Computed values

GGA-PBEsol gives AlIn2N3 (space group P3m1, #156) an elastic Debye temperature of 454.4 K.